Compound; Space group; System; Method; Remark; Result
beta-trisilicon tetranitride; P6_3/m; Hf–Ge defect pair (HfSi–GeSi), net spin 1 μB at charge -1 and 0 μB at charge -2, in a metastable form at charge -2; DD-r2SCAN; one charge is never the lowest (negative U); "(−1/−2) CTL above the VBM 5.75 eV; (−1/−2) CTL below the CBM 1.20 eV"
4H-carborundum; P6_3mc; S–Ge defect pair (SC–GeSi), on the hexagonal site of C and the hexagonal site of Si, net spin 0 μB at charge +2 and 1 μB at charge +1; HISS; "the pair isn't bound at some charges; this method missed its lab check"; "(+2/+1) CTL above the VBM 3.00 eV; (+2/+1) CTL below the CBM 0.68 eV"
α-Al2O3; R-3c; C on Al's site next to Ga on Al's site, in its lowest form at each charge; r2SCAN; "one charge would lose its carrier to a band; not checked against measurements"; "(+3/+2) CTL above the VBM -0.35 eV; pressure coefficient of the (+3/+2) transition level relative to the valence band maximum -14 meV/GPa; pressure derivative of the (+3/+2) level depth below the conduction-band minimum 63 meV/GPa"
zinc-blende GaP; F-43m; Ta on Ga's site, in its lowest form at each charge; r2SCAN; "the spin is unsure; not checked against measurements"; "acceptor ionization energy (0/−1) 1.81 eV; pressure coefficient of the (0/-1) transition level relative to the valence band maximum -9 meV/GPa; pressure derivative of the (0/-1) level depth below the conduction-band minimum -10 meV/GPa"
InAl3P4; P-43m; Na on Al's site, an ordered alloy; HSE06; "a charge may not be stable; the host's gap may be too narrow"; "(+4/+1) CTL above the VBM 0.09 eV; (+4/+1) CTL below the CBM 2.31 eV"
carbon (C); Fd-3m; C–Ge defect pair (C_i–Ge_C), in its lowest form at each charge; HSE06; the spin is unsure; "(+1/0) CTL above the VBM 0.93 eV; pressure coefficient of the (+1/0) transition level relative to the valence band maximum 1 meV/GPa; pressure derivative of the (+1/0) level depth below the conduction-band minimum 4 meV/GPa"
Bi3SbTe6; R-3m; Cr interstitial defect (Cr_i), an ordered alloy; HSE06; "a lower state may be missing; spin-orbit coupling matters here, and is left out; less sure for a partly filled d or f shell; this method missed its lab check"; "(+2/+1) CTL above the VBM 0.34 eV; (+2/+1) CTL below the CBM 0.38 eV"
zinc-blende SiGe; F-43m; Nb on Si's site, an ordered alloy, in its lowest form at each charge; r2SCAN; "one charge would lose its carrier to a band; not checked against measurements"; "(+1/0) CTL above the VBM -0.08 eV; pressure coefficient of the (+1/0) transition level relative to the valence band maximum 53 meV/GPa; pressure derivative of the (+1/0) level depth below the conduction-band minimum -70 meV/GPa"